Computed values

* Fe3Ta2S8 (space group Pbam): r²SCAN ρ 5.20 g/cm^3
* GaSe8Ta4 (space group F-43m): r²SCAN ρ 8.32 g/cm^3
* AlTi5 (space group Cmmm): r²SCAN ρ 4.34 g/cm^3
* wolframite-type nickel molybdate: r2SCAN+U ρ 5.69 g/cm^3
* AuGa7Y2 (space group P4mm): r²SCAN ρ 7.48 g/cm^3
* Ga2Pu (space group P6/mmm): r²SCAN ρ 9.67 g/cm^3 [measured: density = 9.77 g/cm³ (AlB2 type, X-ray)]
* As4Au3MgSr2 (space group P-4m2): r²SCAN ρ 8.09 g/cm^3
* F4GeMn (space group Pmn2_1): r2SCAN+U ρ 3.80 g/cm^3
* FeLa2O5 (space group Pnma): r2SCAN+U ρ 5.66 g/cm^3
* AgAs3Ca2Pd4 (space group P-4m2): r²SCAN ρ 7.26 g/cm^3
* Au6Zn (space group R-3m): r²SCAN (remark: elastically unstable) ρ 17.3 g/cm^3
* BiHfTi6 (space group Amm2): r²SCAN ρ 7.39 g/cm^3
* beta-YF3-type ytterbium fluoride: r²SCAN ρ 8.08 g/cm^3 [measured: density = 8.168 g/cm³ (orthorhombic YF3 type, X-ray density, X-ray diffraction)]
* GeSb3Te6 (space group P2_1/m): r2SCAN+rVV10 (remark: elastically unstable) ρ 6.10 g/cm^3
* Y7C2Bi3 (space group Cmmm): r2SCAN+rVV10 ρ 7.15 g/cm^3
* AsO4Ta (space group Pnna): r²SCAN ρ 6.65 g/cm^3
* Al2CoFe2PtTi2 (space group P-4m2): r²SCAN ρ 8.21 g/cm^3
* NpPd2Ge2 (space group I4/mmm): r²SCAN ρ 10.6 g/cm^3
* CoCuIrO6 (space group P31c): r2SCAN+U ρ 7.73 g/cm^3, SOC-corrected formation energy -0.813 eV per atom
* C10H8Cl2O3 (space group Cc): r2SCAN+rVV10 ρ 1.69 g/cm^3
* AsNi3Se (space group Pmc2_1): r²SCAN (remark: elastically unstable) ρ 7.42 g/cm^3
* BaSrMnSe3 (space group Cmcm): r2SCAN+rVV10 (remark: elastically unstable) ρ 4.83 g/cm^3
* Co6Nb3Ta4 (space group R-3m): r²SCAN ρ 12.2 g/cm^3
* Br2I4Rb2Zr (space group I4/mmm): r2SCAN+rVV10 ρ 4.38 g/cm^3
* lanthanum tantalum oxynitride (space group P2_1/c): r²SCAN ρ 9.16 g/cm^3
* Co2Ni5Pd5 (space group C2/m): r²SCAN ρ 10.4 g/cm^3
* Ag2Bi2O2SeS (space group P4mm): r²SCAN ρ 8.73 g/cm^3
* AsCu2SbSr (space group P4/nmm): r²SCAN ρ 6.65 g/cm^3
* Ca4RhSn (space group C2/c): r²SCAN ρ 3.52 g/cm^3
* CoMoO6Se (space group P2_12_12): r2SCAN+U+rVV10 ρ 4.99 g/cm^3
* FHNaO4PSn (space group Pnma): r2SCAN+rVV10 (remark: elastically unstable) ρ 3.74 g/cm^3
* antifluorite potassium hexabromorhenate (space group Fm-3m): r2SCAN+rVV10 ρ 4.52 g/cm^3 [measured: density = 4.4 g/cm³ (J1_1 type, X-ray density)]